Calculated properties

Ge$_2$O$_6$Zr(11$\bar{1}$) slab (space group C2/c, #15), outermost layer O, subsurface Ge, from the bulk band edges; DFT-HSE06; E$_{vac}$ − E$_{VBM}$ 9.45 eV
johachidolite (AlB$_3$CaO$_7$), (010) surface plane, outermost layer BO, subsurface 2 O, from the bulk band edges; DFT-r2SCAN; E$_{vac}$ − E$_{VBM}$ 8.52 eV
H$_2$Mn$_3$O$_{16}$P$_4$Sr$_2$(100) slab (space group P2$_1$/c, #14), outermost layer O, subsurface Sr, from the bulk band edges; DFT-HSE06; E$_{vac}$ − E$_{VBM}$ 6.24 eV
AuCrS2(01-12) slab (space group R-3m, No. 166), top layer S, then AuCr, from the bulk band edges; DFT-HSE06; E$_{vac}$ − E$_{VBM}$ 6.09 eV
Pb(AsF6)F (space group P-1), (011) surface, ending in PbF over F, from the bulk band edges; DFT-HSE06; E$_{vac}$ − E$_{VBM}$ 8.93 eV
CaSe$_2$O$_5$ (calcium pyroselenite) (space group Pbca, #61), (011) surface plane, outermost layer a half layer of O, subsurface a half layer of O and Se, from the bulk band edges; DFT-r2SCAN; E$_{vac}$ − E$_{VBM}$ 6.51 eV
Cu2CdSnSeS3 (space group Cm), (20-1) surface, ending in Cu2SeS over CdSnS2, from the bulk band edges; DFT-r2SCAN; E$_{vac}$ − E$_{VBM}$ 5.65 eV
CaSn2O4 (space group Imma), (001) surface, ending in Sn over 2 O, from the bulk band edges; DFT-HSE06; E$_{vac}$ − E$_{VBM}$ 3.87 eV
Ba$_3$O$_9$Sn$_2$Zr(01$\bar{1}$2) slab (space group P$\bar{3}$m1, #164), outermost layer a half layer of O, subsurface BaSnO, 2 O and BaZrO, from the bulk band edges; DFT-r2SCAN; E$_{vac}$ − E$_{VBM}$ 5.97 eV
Y(SO$_4$)(OH) (yttrium sulfate hydroxide) (space group P2$_1$/c, #14), (100) surface plane, outermost layer OH, subsurface O and O, from the bulk band edges; DFT-r2SCAN; E$_{vac}$ − E$_{VBM}$ 7.87 eV
S$_2$SeZr(101) slab (space group P2$_1$/m, #11), outermost layer S, subsurface ZrS, Se and S, from the bulk band edges; r2SCAN+rVV10; E$_{vac}$ − E$_{VBM}$ 5.32 eV
Cd$_2$P$_3$SbSn$_2$(20$\bar{1}$) slab (space group C2, #5), outermost layer a half layer of P, subsurface Cd, from the bulk band edges; DFT-HSE06; E$_{vac}$ − E$_{VBM}$ 5.21 eV